Calculated properties

formula; symmetry; case; functional; remark; result
BaScB2O6; R-3; -; HSE06 hybrid DFT; -; DOS within ~0.4 eV of E_F 0.332 states/eV per atom
Y4As3Te; P63/mmc; Se substituting for Te, 1 in 6; DFT-LDA; -; DOS within ~0.4 eV of E_F 0.253 states/eV per atom
Ta2Nb4CN5; P-6m2; -; vdW-DF3-opt2; -; DOS within ~0.4 eV of E_F 0.298 states/eV per atom
PtAg3; Pm-3m; substitutional Fe on the Ag site, 16.7% Fe-doped; rMS-RPBEl; -; "DOS within ~0.4 eV of E_F 0.422 states/eV per atom; near-E_F spin polarization -37.40 %; net μ_spin per cell 3.597 μB; maximum spin magnetic moment on a single atom 3.227 μB"
TiRh5As; P4/mmm; -; r2SCAN meta-GGA; -; DOS within ~0.4 eV of E_F 0.742 states/eV per atom
Co2VSiGe; Cmcm; -; r²SCAN+rVV10; -; "DOS within ~0.4 eV of E_F 0.837 states/eV per atom; near-E_F spin polarization 6.94 %; maximum spin magnetic moment on a single atom 2.079 μB"
WCr3; Fm-3m; -; PBEsol+U; doubtful; DOS within ~0.4 eV of E_F 0.676 states/eV per atom
Zn7Al; Fm-3m; neutral Al-on-Zn antisite defect (next to 2 Al and 10 Zn), periodic cell with 32 atoms; HSE06 hybrid DFT; -; DOS within ~0.4 eV of E_F 0.278 states/eV per atom
Ta2Ir2Au; P4/mbm; Ti substituting for Ta, 12.5% Ti; r2SCAN meta-GGA; -; DOS within ~0.4 eV of E_F 0.547 states/eV per atom
ZrZnInAl; Pmmm; -; WC; -; DOS within ~0.4 eV of E_F 0.282 states/eV per atom
delta-Cr; -; -; r2SCAN meta-GGA; -; DOS within ~0.4 eV of E_F 0.723 states/eV per atom
Ti3AgAl4; P2/m; -; HISS; -; DOS within ~0.4 eV of E_F 0.457 states/eV per atom